compound; symmetry; system; theory; remark; result
ReY3C3; Cmcm; (0 0 1)-oriented surface; r²SCAN+rVV10; -; surface energy 1.44 J/m2
Fe2GeO5; P-1; -; HSE06 hybrid DFT; -; "calculated least direct gap 3.25 eV; calculated band gap with spin-orbit coupling 2.95 eV"
HoTaO4 (holmium tantalate); C2/c; -; r2SCAN meta-GGA; -; "density 9.39 g/cm³; energy above competing phases -66 meV/atom"
Ce3GeO8; I-42m; -; r2SCAN meta-GGA; -; bulk modulus 166 GPa
mullite-type Ga4Bi2O9; -; (0 2 1)-oriented surface; r2SCAN meta-GGA; -; surface energy 1.04 J/m2
BeAg2SiTe4; I-42m; -; r2SCAN meta-GGA; -; formation energy -0.14 eV/atom
HfMgSc2; P4/mmm; -; r²SCAN+rVV10; -; "shear modulus 38 GPa; Young's modulus 95 GPa"
TlCa6Li2; Fmmm; (0 1 0)-oriented surface; r2SCAN meta-GGA; -; adsorption energy of whole NH3 in r2SCAN -0.75 eV
MgGeF6 (magnesium hexafluorogermanate); R-3; -; r2SCAN meta-GGA; -; formation energy -3.14 eV/atom
RhAu3Sr2Ba8O16; Pmm2; -; r2SCAN meta-GGA; the magnetic order is undecided; "largest atomic moment 1.00 μB; magnetisation 0.05 T"
MnAg2GeTe4; I-42m; -; r2SCAN meta-GGA; -; "largest atomic moment 4.39 μB; magnetisation 0.00 T; lead of parallel spins over the best other order -13 meV per magnetic atom"
MnCu2Te2; F-43m; -; r²SCAN+rVV10; -; "shear modulus 22 GPa; Young's modulus 60 GPa"
In2Mg2Te5; C2; without spin polarization; r²SCAN+rVV10; -; volume 34.9 Å³/atom
VTa16Ba7O48; P-31m; -; r²SCANh; -; "density 7.13 g/cm³; energy above competing phases 53 meV/atom"
BiSc2Te; P6_3/mmc; (10-12)-oriented surface; r2SCAN meta-GGA; -; work function 3.03 eV
HfNb8B12; Immm; -; r2SCAN meta-GGA; -; "shear modulus 219 GPa; Young's modulus 521 GPa"
MgCd2ZnS4; I-42m; -; r2SCAN meta-GGA; -; electronic permittivity by r2SCAN 4.97
Nb4GaGeC2; P-6m2; -; r2SCAN meta-GGA; -; "shear modulus 99 GPa; Young's modulus 255 GPa"
schafarzikite-type zinc antimonite; -; -; r2SCAN meta-GGA; -; "electronic permittivity 4.50; lowest optical vibration at Γ 52 cm⁻¹; highest vibration at Γ, with the longitudinal shift 740 cm⁻¹"
Ta12Al; R-3m; -; r2SCAN meta-GGA; -; calculated band gap 0.00 eV
Ti12Pb7BaO32; Cm; -; HSE06+D3; -; calculated band gap 2.94 eV
CdMgSi2P4; I-4; -; r2SCAN meta-GGA; -; "density 3.13 g/cm³; energy above competing phases -2 meV/atom; cohesive energy 3.62 eV/atom"
GaY6S4; Cmcm; (1 3 0)-oriented surface, another termination; GGA-PBEsol; -; surface energy 1.09 J/m2
Pt3Cd2; P4/m; -; r2SCAN meta-GGA; -; bulk modulus 176 GPa